DFT results

According to r2SCAN, the (110) surface of Sc5Ni4Zn (P4/mmm) (4.5 Å film) has a surface formation energy of 1.3 J/m2.

At the r2SCAN level, the (110) surface plane of Ti5NiGa4 (P4/mmm) (3.9 Å film) shows a mean nearest-neighbour distance of 2.648 Å, a film thickness (nucleus to nucleus) of 2.036 Å and a separation of the closest pair of atoms of 2.418 Å.

At the PBEsol level, the (11-20) surface plane of GdCuO2 (R-3m) (3.6 Å film) shows a surface formation energy of 0.8 J/m2.

According to PBEsol, a neutral Ga-on-As antisite (next to 4 Ga) in Ga2BAs3 (I-4m2) (54-atom cell, from the pure elements) (remark: doubtful) has an E_form of 1.5 eV.

At the OFR2 level, Au4Ag (I4/mmm) shows a DOS near EF (about ±0.4 eV) of 0.259 states/eV per atom.

At the PBEsol level, neutral Va(V) (12-fold site) in V (Pm-3n) (32-atom cell) shows a DOS near EF (about ±0.4 eV) of 1.422 states/eV per atom.

At the r2SCAN level, LaY2Pd9 (P4/mmm) shows a unit-cell edge length a of 4.136 Å and a unit-cell parameter c of 12.36 Å.

At the PBEsol level, a neutral V-on-Hf antisite (site 2 of 2) in Hf2TiVO8 (Pmmm) (36-atom cell) shows a DOS near EF (about ±0.4 eV) of 0.270 states/eV per atom, a spin polarization around the Fermi energy of 94.91 %, a net magnetic moment of the simulation cell (spin only) of 4 μ_B and a maximum spin magnetic moment on a single atom of 0.939 μ_B.

According to r2SCAN, the (100) surface plane of Sc4GeO8 (C2/m) (5.0 Å film) has a surface formation energy of 1.2 J/m2.

According to HSE06, SrInClBr2 (P21/m) has a separation of the closest pair of atoms of 2.953 Å.

At the r2SCAN level, Zn(Ga) in Zr6AuGa (Pm-3) (1 in 4) shows a unit-cell edge length a of 5.496 Å, an average nearest-neighbor distance at the 12-coordinate dopant site of 3.077 Å and a volume change per atom of 0.015 %.

At the PET-OMat-S (machine-learned potential) level, the (100) surface of AuAg4In (C2/m) (4.3 Å film) shows a surface formation energy of 0.8 J/m2.

According to r2SCAN, LaY2RhPd2Sn3 (Amm2) has a unit-cell edge length a of 4.056 Å, a lattice parameter b of 13.07 Å, a unit-cell parameter c of 7.564 Å, a density of 8.191 g/cm^3, a mean nearest-neighbour distance of 2.868 Å and a separation of the closest pair of atoms of 2.736 Å.

At the PBEsol level, the (100) surface plane of tetragonal BaO2 (15.1 Å film) shows an ionization potential (IP) of 3.6 eV.

At the optPBE-vdW level, La4SbSe2S (Imma) shows a DOS near EF (about ±0.4 eV) of 0.585 states/eV per atom.

At the HSE06 level, a neutral In vacancy in TaNbIn (I4mm) (27-atom cell, from the pure elements) (remark: doubtful: it includes the strain energy of another functional's geometry) shows an E_form of 3.5 eV.